DFT results

clean (010) surface of orthorhombic NiSi (Pnma, b < a and b < c), reaction HfCp(NMe2)3 → C11H22HfN3* + H* (by C-H scission; HfCp(NMe2)3 = (cyclopentadienyl)tris(dimethylamido)hafnium), surface cell area 1.13 nm² by r2SCAN+rVV10 (remark: this method missed its lab check on barriers; crowded by its periodic images; the slab has a lower form) → ΔE‡ (from the adsorbed state) 1.16 eV, TS energy relative to separated reactants -1.16 eV
hydroxylated monoclinic HfO2(-111), with 2.3 terminal OH and 2.3 bridging OH per nm², reaction RuCp2 → Ru(C5H5)* + C5H5* (RuCp2 = bis(cyclopentadienyl)ruthenium), 1.31 nm² cell by HSE06-D3(BJ)//r2SCAN+rVV10 (remark: not checked against measurements) → ΔE, separated reactants → adsorbed products, annealed surface 0.63 eV
hydroxylated m-ZrO2(-111) with 4.5 bridging OH/nm², reaction O-H* + MoCl5 → O-MoCl4* + HCl at a full inhibitor layer of butanal (bound by butanal + H* → C4H9O*; 3.0 per nm²), less one molecule per cell,, surface cell area 1.33 nm², p = 10 Pa by transition-state theory on r2SCAN+rVV10 (remark: not checked against measurements; with estimated vibrations) → log10 of the net rate per site in s⁻¹ at 250 °C, ignoring competing reactions 4.1, log10 of the net rate per site in s⁻¹ at 400 °C, ignoring competing reactions 4.1, log10 of the net rate per site in s⁻¹ at 550 °C, ignoring competing reactions 4.0
(2×1)-reconstructed Si(100) with each dimer capped by one NH2 and one H (NH2 groups all on the same side of the row), reaction Si-H* + Hf(NEtMe)4 → Si-Hf(NEtMe)3* + HNEtMe (Hf(NEtMe)4 = tetrakis(ethylmethylamido)hafnium), surface cell area 1.18 nm², p = 10 Pa by transition-state theory on optB88-vdW//r2SCAN+rVV10 (remark: r2SCAN+rVV10 missed its lab check on sticking probabilities; a lower path may exist; crowded by its periodic images; with estimated vibrations) → lg(k/s⁻¹) for the reaction starting from the adsorbed state, 250 °C 2.7
bare tungsten(110), pentakis(dimethylamido)tantalum adsorbed on a full inhibitor layer of butanethiol (bound by BuSH → C4H9S* + ½ H2; 6.1 per nm²), surface cell area 1.48 nm², p = 10 Pa by transition-state theory on r2SCAN+rVV10 (remark: not checked against measurements; with estimated vibrations) → log10 of the equilibrium fractional coverage by the intact molecule at 250 °C, ignoring reactions -11.4
a-WO3 surface (4.1 OH nm⁻²) representing the native oxide of tungsten, reaction O-H* + HfCl4 → O-HfCl3* + HCl at a full inhibitor layer of trimethoxy(propyl)silane (bound by Si(nPr)(OMe)3 + H* → SiC5H13O2* + CH4O; 2.0 per nm²), less one molecule per cell,, surface cell area 1.46 nm², p = 10 Pa by transition-state theory on HSE06-D3(BJ)//r2SCAN+rVV10 (remark: not checked against measurements; an unconfirmed saddle; one patch of a glass that a learned potential made; other bonds change too; with estimated vibrations) → log10 kr (reverse reaction, kr in s⁻¹) at 250 °C 7.6
bare (100) face of TiN, reaction [C8H17S]* + Ru(tmm)(CO)3 → [C8H17S]Ru(tmm)(CO)2* + CO (Ru(tmm)(CO)3 = tricarbonyl(trimethylenemethane)ruthenium) at a full inhibitor layer of 1-octanethiol (bound by OctSH → C8H17S* + ½ H2; 5.6 per nm²), less one molecule per cell,, surface cell area 1.78 nm², p = 10 Pa by transition-state theory on r2SCAN+rVV10 (remark: not checked against measurements; from a constrained structure, not a true saddle; the reference layer relaxed to a lower form; with estimated vibrations) → log10 of the reactive sticking probability at 250 °C -33.9
bare copper(111), reaction TiI4 → TiI3* + I* at a full inhibitor layer of butanethiol (bound by BuSH → C4H9S* + ½ H2; 6.1 per nm²), less one molecule per cell,, surface cell area 1.48 nm² by rev-vdW-DF2//r2SCAN+rVV10 (remark: not checked against measurements; an inhibitor lifts off the surface, over an unknown barrier; from a constrained structure, not a true saddle; includes a rearrangement of the surface; other bonds change too; the inhibitors move aside, over an unknown barrier; the top may be a constrained point on the way into the layer) → TS energy relative to separated reactants 1.33 eV, ΔETS, inhibited minus uninhibited surface, each at its best site 3.41 eV
bare rhodium(111), tricarbonyl(trimethylenemethane)ruthenium adsorbed, surface cell area 0.99 nm² by transition-state theory on rev-vdW-DF2//r2SCAN+rVV10 (remark: this method missed its lab check on desorption; its electronic state is in doubt; r2SCAN+rVV10's magnetism here may be an artefact) → Arrhenius Ea for molecular desorption at 250 °C 2.77 eV, 150 °C rate constant for desorption as the intact molecule, as log10(k/s⁻¹) -13.7, 250 °C rate constant for desorption as the intact molecule, as log10(k/s⁻¹) -7.4, 350 °C rate constant for desorption as the intact molecule, as log10(k/s⁻¹) -3.1, 450 °C rate constant for desorption as the intact molecule, as log10(k/s⁻¹) 0.0
amorphous MoO3 slab with a surface OH density of 4.1 per nm², modeling the native oxide on molybdenum, tricarbonyl(trimethylenemethane)ruthenium adsorbed on a full inhibitor layer of aniline (bound by aniline + OH* → C6H6N* + H2O; 2.7 per nm²), less one molecule per cell,, surface cell area 1.46 nm² by r2SCAN+rVV10 (remark: not checked against measurements; one patch of a glass that a learned potential made) → energy of molecular adsorption, with negative values meaning bound -0.99 eV
OH-terminated amorphous Al2O3 (7.2 OH nm⁻²), reaction O-[C3H9Si]* + InMe3 → O-InMe2* + [C3H9Si]Me (InMe3 = trimethylindium) at a full inhibitor layer of (dimethylamino)trimethylsilane (bound by SiMe3(NMe2) + H* → SiC3H9* + C2H7N; 2.7 per nm²), surface cell area 1.11 nm², p = 10 Pa by transition-state theory on rev-vdW-DF2//r2SCAN+rVV10 (remark: not checked against measurements; one patch of a glass that a learned potential made; the slab has a lower form; with estimated vibrations) → lg(k/s⁻¹) for the reaction starting from the adsorbed state, 250 °C -7.3
amorphous Ta2O5, 4.7 OH per nm², after the RuCp2 reaction O-H* + RuCp2 → O-Ru(C5H5)* + CpH, H2 adsorbed, surface cell area 1.27 nm² by transition-state theory on HSE06-D3(BJ)//r2SCAN+rVV10 (remark: not checked against measurements; a bond of the adsorbed molecule is much longer than in the gas; one patch of a glass that a learned potential made; the reference surface relaxed to a lower form; the slab has a lower form) → Arrhenius Ea for molecular desorption at 250 °C 0.43 eV, 150 °C rate constant for desorption as the intact molecule, as log10(k/s⁻¹) 10.4, 250 °C rate constant for desorption as the intact molecule, as log10(k/s⁻¹) 11.3, 350 °C rate constant for desorption as the intact molecule, as log10(k/s⁻¹) 12.0, 450 °C rate constant for desorption as the intact molecule, as log10(k/s⁻¹) 12.5